DFT (r2SCAN) predicts that Ag2HgSiSeS3 [Cm] has a highest LO frequency of the IR-active modes of 523 cm⁻¹.
hybrid DFT (HSE06) predicts that Zn₂GaCr₃Se₈ (zinc gallium chromium selenide) [R3̄m] has an ε∞ of 8.82, a refractive index n of 2.97, an optical birefringence of 0.050, a reflectance in the transparent region below the gap of 0.246 and an electronic part of the polarisability (αel) of 51.0 Å³ per formula unit.
r²SCAN + SOC predicts that valence-band holes in Ba₂SnSbAs [P2₁/m] (remark: The undoped crystal's own electrons and holes change the coefficient by 10 μV/K or more up to 10¹⁹ per cm³ at 300 K, up to 10²⁰ at 600 K and up to 10²⁰ at 900 K, and the second set's often at heavier doping and lower temperature too. Those values, of which some even have their sign reversed, hang on the gap, and on giving electrons and holes the same relaxation time. r2SCAN usually makes a gap too narrow. HSE06 gives these bands a gap of 0.28 eV) has an absolute Seebeck coefficient S(T = 300 K) at doping level N = 1e+18 cm⁻³ of -45 uV/K, an absolute Seebeck coefficient S(T = 300 K) at doping level N = 1e+19 cm⁻³ of 222 uV/K, an absolute Seebeck coefficient S(T = 300 K) at doping level N = 1e+20 cm⁻³ of 101 uV/K and an absolute Seebeck coefficient S(T = 300 K) at doping level N = 1e+21 cm⁻³ of 16 uV/K.
DFT (r2SCAN) gives YZnPO [R3̄m] an average frequency weighted by the Y partial VDOS of 172 cm⁻¹, an average frequency weighted by the Zn partial VDOS of 147 cm⁻¹, an average frequency weighted by the P partial VDOS of 287 cm⁻¹ and an average frequency weighted by the O partial VDOS of 386 cm⁻¹.
r²SCAN+U and HSE06 gives 12R-Ba₄CeMn₃O₁₂ a wavenumber of the most intense infrared band of 553 cm⁻¹, an integrated intensity of the strongest infrared absorption band of 6603 km/mol, a sum of IR intensities of 22215 km/mol and a highest LO frequency of the IR-active modes of 746 cm⁻¹.
r²SCAN + SOC predicts that electron carriers in BaGa(BO₃)F₂ [P6₃/m] has an absolute Seebeck coefficient S(T = 900 K) at doping level N = 1e+18 cm⁻³ of -548 uV/K, an absolute Seebeck coefficient S(T = 900 K) at doping level N = 1e+19 cm⁻³ of -351 uV/K and an absolute Seebeck coefficient S(T = 900 K) at doping level N = 1e+20 cm⁻³ of -169 uV/K.
r²SCAN+rVV10 and r²SCAN predicts that tungsten diselenide (WSe₂) [P6̄m2] has a frequency of the most intense Raman mode of 253 cm⁻¹, an area percentage of the strongest Raman peak of 63, a scattering efficiency of the strongest Raman-active phonon of 1200 ×10⁻⁹ per cm per sr, a Raman efficiency (total) of 2000 ×10⁻⁹ per cm per sr and a mean ε∞ of 10.23.
HSE06 + SOC gives electron carriers in Ag₂GeP₂ [I4̄2d] a max. power factor/τ (T = 300 K) of 2.7 ×10¹⁰ W/(m K² s), a max. power factor/τ (T = 600 K) of 7.0 ×10¹⁰ W/(m K² s) and a max. power factor/τ (T = 900 K) of 12 ×10¹⁰ W/(m K² s).